1. Pd4Cu5Sb in P-1, (122) surface: DFT (r2SCAN) work function 4.79 eV
2. calcium bismuth sulfide CaBi4S7 in Cm: r2SCAN+rVV10 formation energy -0.77 eV per atom
3. MnAg2GeS4 in I-4: DFT (r2SCAN) bulk modulus 61 GPa
4. holmium vanadium oxide Ho3VO6 in R-3: Meep, on r2SCAN+U with the gap of HSE06 wire-grid extinction ratio at 193 nm 5.0 dB, wire-grid transmittance at 193 nm 72 %
5. Y-Co-Al compound Y2Co15Al2 in R-3m: DFT (r2SCAN) largest atomic moment 1.83 μB, magnetisation 1.12 T, size of the spin polarisation at Fermi level 46 %, lead of parallel spins over the best other order 133 meV per magnetic atom
6. CaGdAl4 in F-43m, (211) surface: DFT (r2SCAN) surface energy 1.15 J/m²
7. MgZr2 in R-3m, (10-11) surface: r2SCAN+rVV10 surface energy 1.60 J/m²
8. ThNCl in P4/nmm, (001) surface: DFT (r2SCAN) surface energy 0.24 J/m²
9. Sr3GeO in Pnma: DFT (r2SCAN) largest acousto-optic figure of merit for longitudinal sound 87.50 10⁻¹⁵ s³/kg, largest Brillouin figure n⁷p²/ρv 5728 10⁻⁹ m² s/kg, change of the mean refractive index with pressure 18.81 10⁻³ per GPa, largest stress-optic coefficient 44.27 per TPa
10. Tl2Te3O7 in P-1: r2SCAN+rVV10 free path beyond which half of the heat is carried at 300 K by the Boltzmann equation in r2SCAN 3.2 nm, share of the heat-carrying phonons' scattering that is by four-phonon collisions at 300 K by the Boltzmann equation in r2SCAN 16.9 %
11. HfPd15Sn4 in P4/mmm, (115) surface: r2SCAN+rVV10 work function 4.77 eV
12. titanium gallium aluminum nitride Ti4GaAlN2 in P-6m2: Boltzmann equation in r2SCAN share of the lattice thermal conductivity that is tunnelling between modes at 300 K by the Boltzmann equation in r2SCAN 0.58 %, mean width of the phonons, as a share of their frequency, in r2SCAN at 300 K 0.6 %